{"formula": "hydroxylated m-HfO2(-111) with 2.3 terminal and 2.3 bridging OH groups per nm²", "case": "band of the O-H stretch of OH bonded to Hf (one mode per cell) at the reacting site before the step OH* + EtSH → SEt* + H2O, 1.3 nm² cell", "xc": "r2SCAN+rVV10", "bond length averaged over the stretching bonds [angstrom]": 0.961, "bond-parallel Cartesian force constant k_∥ between the two bonded atoms [eV/Å²]": 49.7}
{"formula": "InAs", "sg": "F-43m", "case": "O on As's site at the coherent twin boundary on (111), a rotation twin, charge +1", "xc": "PBEsol on r2SCAN geometries", "remark": "not checked against measurements", "dopant segregation energy at the site closest to the fault plane, taken from the side of the polar fault with the lower dopant energy, negative values meaning segregation is favored [eV]": -0.049}
{"formula": "amorphous In-Ga-Zn-O (In:Ga:Zn = 2:2:1)", "case": "In atom (bonded to 6 O; 3.80 Å from the defect) at interstitial H (charge -1; as H on metal; nearest metals In at 1.9 Å, In at 2.0 Å, In at 2.8 Å, In at 3.1 Å and In at 3.4 Å)", "xc": "DFT-r2SCAN", "remark": "not checked against measurements; a learned potential made the glass; usually not the lowest form at this charge; without the cell's charged background, about 0.2 eV higher per unit of positive charge; with the core hole its sign may differ", "initial-state In 1s core-level binding energy shift relative to the In average in the defect-free film [eV]": -0.53, "initial-state ΔBE(In 1s) vs. the same atom without the defect [eV]": 0.14}
{"formula": "one Nb atom on free-standing graphene with a 21.8° tilt boundary of pentagons and heptagons", "case": "where it lands", "xc": "r2SCAN+rVV10", "Bader charge of Nb [e]": 1.31, "shortest Nb-C distance [angstrom]": 2.26}
{"formula": "bilayer of WSSe (Se-W-S from the bottom) on MoSSe (S-Mo-Se from the bottom) in AbA CbC stacking", "case": "sites lettered from the bottom, anions in capitals, strained to a common lattice", "xc": "rev-vdW-DF2 with spin-orbit coupling", "remark": "not checked against measurements", "E_VBM(K) − E_vac (top side) [eV]": -5.791, "fraction of the VBM probability density in layer 1 from the bottom [%]": 1, "fraction of the VBM probability density in layer 2 from the bottom [%]": 99, "E_C − E_vac,top at 0.55 of the Γ→K path [eV]": -4.630, "proportion of the conduction-band-edge state localised in layer 1 from the bottom [%]": 66, "proportion of the conduction-band-edge state localised in layer 2 from the bottom [%]": 34}
{"formula": "hydroxylated α-Al2O3(0001) (15.3 bridging OH/nm²)", "case": "loss peak (mostly the O-H stretch of OH bonded to two Al; the higher in wavenumber of 2 such) in the infrared difference spectrum (after less before, reacting groups only, field normal to the surface, 20 cm-1 line width) of the step O-H* + SiH3(NSi2H6) → O-SiH3* + disilazane, 1.4 nm² cell", "xc": "r2SCAN+rVV10", "remark": "not checked against measurements; the product may have lower forms", "IR int. loss (normalized per cell, height-matched single line) [km/mol]": 13}
{"formula": "a shorted capacitor of wurtzite AlN (0001) between O-ended IrO2(101) electrodes", "case": "8 cation planes thick, rutile IrO2 strained to fit the film, single domain", "xc": "LDA on r2SCAN+rVV10 geometries", "remark": "the same calculation in r2SCAN+rVV10 missed its lab check; an electrode reconstructed; an interface reacted; includes any change in the interface's bonding", "n-type Schottky barrier for P away from the electrode relative to P toward it [eV]": 0.33}
{"formula": "amorphous In-Ga-Zn-O (In:Ga:Zn = 1:3:2)", "case": "metal with the most spin at an O vacancy (charge +1)", "xc": "DFT-r2SCAN", "remark": "not checked against measurements; a learned potential made the glass; this method's Ga and In couplings were 30 to 70% too small in two measured radicals; the isotropic part lacks core polarization; such forms are almost never the stable ones; some sites may ionize in a larger cell", "isotropic ¹¹⁵In hyperfine coupling (mean over 10 sites where that is In) [MHz]": 3365, "¹¹⁵In isotropic hyperfine constant A_iso (lowest of the 10 sites at which that atom is In) [MHz]": 2252, "maximum ¹¹⁵In a_iso across the 10 sites where that metal is indium [MHz]": 4822, "scatter (1σ) of the isotropic ¹¹⁵In hyperfine coupling (over 10 sites where that is In) [MHz]": 856, "isotropic ¹¹⁵In hyperfine coupling (mean over the 5 sites where it's bonded to 4 O) [MHz]": 3830, "isotropic ¹¹⁵In hyperfine coupling (mean over the 4 sites where it's bonded to 5 O) [MHz]": 2882}
{"formula": "gallium phosphide (GaP)", "sg": "F-43m, No. 216", "case": "substitutional S on the P sublattice at an anti-phase boundary on (110), after sliding sideways from the ideal structure, charge +1, relative to its site in the bulk", "xc": "r2SCAN (VASP)", "remark": "not checked against measurements", "E_site at d = 1.0 Å from the fault center (neighbors: 1 P, 3 Ga) [eV]": 0.569, "E_site at d = 2.9 Å from the fault center (next to 4 Ga) [eV]": -0.057, "E_site at d = 4.8 Å from the fault center (next to 4 Ga) [eV]": 0.009, "E_site at d = 6.8 Å from the fault center (next to 4 Ga) [eV]": -0.022}
{"formula": "amorphous In-Ga-Zn oxide (In:Ga:Zn = 1:1:2)", "case": "nearest metal to an H on metal at an O vacancy holding two H (charge 0)", "xc": "LAK on r2SCAN geometries", "remark": "such values missed their lab check; a learned potential made the glass; some sites include a lasting rearrangement of the glass", "arithmetic mean of the unsigned ⁶⁷Zn quadrupole couplings C_Q (eQV_zz/h) at 4 such zinc sites [MHz]": 19.1, "smallest magnitude of C_Q = e²qQ/h for ⁶⁷Zn among 4 sites where the species is Zn [MHz]": 13.1, "maximum absolute nuclear quadrupole coupling constant C_Q of zinc-67 among 4 sites where that atom is zinc [MHz]": 34.0, "spread (1 s.d.) in the absolute value of the nuclear quadrupole coupling constant C_Q of ⁶⁷Zn among 4 sites where the atom is zinc [MHz]": 10.0}
{"formula": "Ir(111), with a quarter layer of O in fcc hollows (2×2)", "case": "C atom (bonded to 3 H and Si; C-Si 1.91 Å) of intact adsorbed SiMe3(NHSiMe3), coverage 0.98 per nm²", "xc": "PBEsol ΔSCF on r2SCAN+rVV10 geometries", "remark": "not checked against measurements", "core-level C 1s binding-energy shift (relative to C bonded to 3 H and Si in gaseous SiMe3(NHSiMe3), after adding the adsorbate-free surface's work function) [eV]": -0.81}
{"formula": "F-covered AlN(0001) (3 F per 4 topmost Al)", "case": "surface Al atom (bonded to 3 N and F; 1.8 Å below the adsorbate-free surface's top heavy atom; Al-N 1.86 to 1.92 Å, Al-F 1.92 Å; one of 2 alike) beside reacted HCl (split into Cl (on Al) and H (on F)), coverage 1.00 per nm²", "xc": "PBEsol ΔSCF on r2SCAN+rVV10 geometries", "remark": "its lab check passed, but had no case like this; the slab has an unscreened polarization field; the slab's own field lowers the top's lines by roughly 0.55 eV against the substrate's; its calibration, in a metal, may not carry over; other products may be lower", "Al 2p3/2 binding energy (referenced to the vacuum level of the adsorbate-free surface, calibrated to one measured line) [eV]": 80.74}
{"formula": "TiN(111) with 1 ML NH on the next N sites and adsorbed WCl6", "case": "coverage 1.08 per nm², intact", "xc": "r2SCAN+rVV10", "remark": "an idealized termination", "net charge of the adsorbed species by Bader partitioning [e]": -0.86, "adsorbate-induced work-function shift, Δφ [eV]": 3.26, "size of the Hirshfeld-partitioned spin moment on the adsorbed species [μ_B]": 0.99}
{"formula": "oxygen vacancy near the a-ZrO2/a-Al2O3 interface", "case": "0.1 Å into the amorphous Al2O3 from interface 1, total charge 0, reaction: the O vacancy + H2 → 2 H on its cations", "xc": "DFT-HSE06", "remark": "one path at one site in one model; the start was held apart, and is no minimum; the H2 is bound to the site; not checked against measurements", "energy change of the reaction (products minus reactants) [eV]": -1.33}
{"formula": "the gas-phase dissociative electron attachment e⁻ + TeHCl → TeH⁻ + Cl", "xc": "CCSD(T)//ωB97X-D3(BJ)", "remark": "not checked against measurements", "0 K thermochemical limit for the reaction [eV]": 0.44}
{"formula": "electron-attachment-induced cleavage of vapor-phase CHF2I into neutral CF2I and the atomic hydrogen anion", "xc": "B2GP-PLYP-D3(BJ)//ωB97X-D3(BJ)", "remark": "not checked against measurements", "0 K thermochemical limit for the reaction [eV]": 3.57}